Simulation summary

formula; symmetry; functional; result
orthorhombic CaRhGa2; Pnma, no. 62; DFT-r2SCAN; "average atomic basin volume of calcium from Bader analysis 13.8 Å3; average atomic basin volume of rhodium from Bader analysis 22.9 Å3; average atomic basin volume of gallium from Bader analysis 19.1 Å3"
hexagonal Sc3Ru3SiAs2; P-62m, no. 189; DFT-r2SCAN; "mean Bader charge on scandium atoms 1.61 e; mean Bader charge on ruthenium atoms -0.82 e; mean Bader charge on silicon atoms 0.26 e; mean Bader charge on arsenic atoms -1.31 e"
monoclinic Rb3PCl6; P21/c, no. 14; r2SCAN+rVV10; ΔE_f -1.64 eV atom⁻¹
monoclinic Si2NCl5; P21/c, no. 14; r2SCAN+rVV10; "band gap pressure coefficient 56.4 meV/GPa; calculated ∂E_g/∂(ln V) -0.51 eV; calculated dE_g^dir/d ln V -0.55 eV; bulk modulus (K) 9.0 GPa"